Simulation summary

Task: estimate the r²SCAN+U fit to orders, Monte Carlo result for double perovskite lanthanum cobalt manganite (space group P21/c).
Answer: Curie temperature by the fit to orders 238 K
As measured, La2CoMnO6 (P21/c) has a Curie temperature of 230 K (double perovskite).

Q: What does r²SCAN+U fit to orders, Monte Carlo give for Mg2O4V (space group I41/amd)?
A: The Curie temperature by the fit to orders is 3 K.

Q: What does r²SCAN+U fit to orders, Monte Carlo give for Fe5O12Ti3 (space group P1) (transition: Curie)?
A: The Curie temperature by the fit to orders is 267 K.

Q: What does r²SCAN fit to orders, Monte Carlo give for RbCr5Te2Se6 (space group C2/m)?
A: The Curie temperature by the fit to orders is 196 K.

Q: What does r²SCAN fit to orders, Monte Carlo give for Fe3KO7Si (space group P3) (transition: Curie)?
A: The Curie temperature by the fit to orders is 669 K.

Q: What does r²SCAN+U fit to orders, Monte Carlo give for FeNiO4V (space group Imma) (transition: Curie)?
A: The Curie temperature by the fit to orders is 424 K.
When FeNiO4V (spinel, Fd-3m) is measured, the Curie temperature is 610 K.

Q: What does r²SCAN+U fit to orders, Monte Carlo give for CoFe3O6 (space group Cm) (transition: Curie)?
A: The Curie temperature by the fit to orders is 607 K.

Q: What does r²SCAN+U fit to orders, Monte Carlo give for NiCrF6 (space group R-3)?
A: The Curie temperature by the fit to orders is 40 K.

Task: estimate the r²SCAN+U fit to orders, Monte Carlo result for LiO8V4 (space group P1) (transition: Curie).
Answer: Curie temperature by the fit to orders 259 K

Q: What does r²SCAN+U fit to orders, Monte Carlo give for KMn3O4 (space group I-4) (transition: Curie)?
A: The Curie temperature by the fit to orders is 142 K.

Q: What does r²SCAN+U+rVV10 fit to orders, Monte Carlo give for K3Fe4Cl12 (space group P1) (transition: Curie)?
A: The Curie temperature by the fit to orders is 223 K.

Task: estimate the r²SCAN+rVV10 fit to orders, Monte Carlo result for dirubidium tetrachlorochromate (space group Cmce).
Answer: Curie temperature by the fit to orders 209 K
When it is measured, the Curie temperature is 52.4 K (orthorhombically distorted K2NiF4 type).

Task: estimate the r²SCAN+U fit to orders, Monte Carlo result for CoCrF6 (space group P-1) (transition: Curie).
Answer: Curie temperature by the fit to orders 196 K

Q: What does r²SCAN+U fit to orders, Monte Carlo give for FO3V2 (space group Amm2)?
A: The Curie temperature by the fit to orders is 218 K.

Task: estimate the r²SCAN+U fit to orders, Monte Carlo result for MgO3V (space group Cc).
Answer: Curie temperature by the fit to orders 70 K

Q: What does r²SCAN+U fit to orders, Monte Carlo give for Cs3Co2Fe2O8 (space group C2) (transition: Curie)?
A: The Curie temperature by the fit to orders is 1126 K.

Task: estimate the r²SCAN+U fit to orders, Monte Carlo result for CrF6KNi (space group F-43m) (transition: Curie).
Answer: Curie temperature by the fit to orders 101 K

Q: What does r²SCAN+U fit to orders, Monte Carlo give for Ba2Co2O5 (space group Cc) (transition: Curie)?
A: The Curie temperature by the fit to orders is 349 K.

Task: estimate the r²SCAN+U fit to orders, Monte Carlo result for nickel trifluoride (space group C2/c).
Answer: Curie temperature by the fit to orders 206 K

Q: What does r²SCAN+U fit to orders, Monte Carlo give for Li2CoFe3O6 (space group C2/m) (transition: Curie)?
A: The Curie temperature by the fit to orders is 196 K.

Task: estimate the r²SCAN+U fit to orders, Monte Carlo result for LiCr2F6 (space group P1).
Answer: Curie temperature by the fit to orders 34 K

Task: estimate the r²SCAN fit to orders, Monte Carlo result for CoMnSe2 (space group I-42d) (transition: Curie).
Answer: Curie temperature by the fit to orders 314 K

Q: What does r²SCAN+U fit to orders, Monte Carlo give for α-VO(SO4) (space group P4/n)?
A: The Curie temperature by the fit to orders is 7 K.
As measured, VO(SO4) (P4/n) has a Curie temperature of 4.2 K (α, approximate, ferrimagnetic).

Task: estimate the r²SCAN+U fit to orders, Monte Carlo result for FeMoO3 (space group Pnma) (transition: Curie).
Answer: Curie temperature by the fit to orders 222 K